First-principles data

Calculations on C on Si's site (charge -1; spin moment 1 μB; 2.3 Å into the 4H-SiC from the interface; nearest its centre are C at 0.0 Å, C at 1.6 Å and C at 1.6 Å) in a stack of SiO2 on a 4H-SiC(1-100) substrate with PBEsol on HSE06 geometries (remark: atoms' shifts narrowly missed their lab check; one small model of the interface) yield an initial-state C 1s binding-energy shift caused by the defect (mean over 3 atoms 1.6 Å from the defect's centre) of 0.19 eV, an initial-state Si 2p binding-energy shift caused by the defect (one atom 2.6 Å from the defect's centre) of -0.45 eV, an initial-state Si 2p binding-energy shift caused by the defect (one atom 2.7 Å from the defect's centre) of -0.48 eV, an initial-state Si 2p binding-energy shift caused by the defect (mean over 2 atoms 2.8 Å from the defect's centre) of -0.45 eV, an initial-state C 1s binding-energy shift caused by the defect (one atom 2.8 Å from the defect's centre) of -2.02 eV and an initial-state Si 2p binding-energy shift caused by the defect (one atom 2.9 Å from the defect's centre) of -0.40 eV.